With r2SCAN+rVV10, we obtain for a parallel bilayer of WSi2N4 in AbBcBbA AbBcBbA stacking (at +2% biaxial strain, sites lettered from the bottom, anions in capitals) (remark: not checked against measurements) a total energy relative to AbBcBbA BcCaCcB stacking of 72.29 meV per unit cell and a distance from the top atomic plane of the lower layer to the bottom atomic plane of the upper layer of 3.531 Å.